DFT results

DFT (PBEsol) predicts that Mo3Hf2Ge4 (P2_1/c) has a compression modulus of 187 GPa.